Simulation summary

r2SCAN run on Nb4Be2C5 [P-3m1] finished: volume = 10.1 Å³/atom